First-principles data

Q: What does vdW-DF-cx give for Cs2LaBiSe4 (P2/m)?
A: The hole mass (harmonic mean over directions) is 0.530 m_e.